Calculated properties

HfCs₂I₄Cl₂ [I4/mmm] by r2SCAN+rVV10 -> density 4.77 g/cm³, energy above competing phases 15 meV/atom, cohesive energy 3.62 eV/atom